Q: What does r²SCAN+rVV10 give for F-modified m-HfO2(001) with 7.6 nm⁻² bridge-bonded F, after 2:1 F-for-O substitution of 2.8 O nm⁻² (lateral cell area of 1.05 nm²) (remark: a rebuilt layer, which a real surface needn't reach; the starting surface has a lower form)?
A: The pre-modification mean Bader charge of surface Hf that becomes bonded to 1 added F is 2.74 e, the avg. Bader partial charge, surface Hf carrying 1 added F, after modification is 2.80 e, the average intact back-bond distance to F and O prior to modification, for surface Hf subsequently coordinated by 1 added F is 2.144 angstrom and the average bond length d_avg of unbroken back bonds to F and O (modified surface, surface Hf bonded to 1 added F) is 2.116 angstrom.

Task: estimate the r²SCAN+rVV10 result for a rearranged form of bare β-Si3N4(0001), after replacing 2 N by 3 O at 4.0 places per nm² (1.50 nm² cell) (remark: a rebuilt layer, which a real surface needn't reach).
Answer: pre-modification mean Bader charge of surface Si that becomes bonded to 1 added O 3.18 e, avg. Bader partial charge, surface Si carrying 1 added O, after modification 3.24 e, dbb(Si–N), mean over intact back bonds, before modification, surface Si bonded to 1 added O 1.759 angstrom and mean bond distance from surface Si carrying 1 added O to its back-bonded N neighbours, intact bonds, after modification 1.731 angstrom

Task: estimate the r²SCAN+rVV10 result for restructured a-SiO2 with OH groups after adsorption of 1.4 HCl molecules per nm² (lateral cell area of 1.45 nm²) (remark: a rebuilt layer, which a real surface needn't reach; one patch of a glass that a learned potential made).
Answer: pre-modification mean Bader charge of surface O that becomes bonded to 1 added H -1.68 e, avg. Bader partial charge, surface O carrying 1 added H, after modification -1.45 e, dbb(O–Si), mean over intact back bonds, before modification, surface O bonded to 1 added H 1.626 angstrom and mean bond distance from surface O carrying 1 added H to its back-bonded Si neighbours, intact bonds, after modification 1.638 angstrom

Q: What does r²SCAN+rVV10 give for restructured a-Al2O3 with OH groups after adsorption of 0.9 HCl molecules per nm² (lateral cell area of 1.11 nm²) (remark: a rebuilt layer, which a real surface needn't reach; one patch of a glass that a learned potential made)?
A: The pre-modification mean Bader charge of surface Al that becomes bonded to 1 added Cl is 2.59 e, the avg. Bader partial charge, surface Al carrying 1 added Cl, after modification is 2.58 e, the dbb(Al–O), mean over intact back bonds, before modification, surface Al bonded to 1 added Cl is 1.921 angstrom and the mean bond distance from surface Al carrying 1 added Cl to its back-bonded O neighbours, intact bonds, after modification is 1.923 angstrom.

Q: What does r²SCAN+rVV10 give for HBr/a-InGaZnO4 (coverage 3.4 nm⁻², clean starting surface) (lateral cell area of 1.16 nm²) (remark: a rebuilt layer, which a real surface needn't reach; one patch of a glass that a learned potential made)?
A: The pre-modification mean Bader charge of surface In that becomes bonded to 1 added Br is 1.84 e, the avg. Bader partial charge, surface In carrying 1 added Br, after modification is 1.88 e, the dbb(In–O), mean over intact back bonds, before modification, surface In bonded to 1 added Br is 2.086 angstrom and the mean bond distance from surface In carrying 1 added Br to its back-bonded O neighbours, intact bonds, after modification is 2.136 angstrom.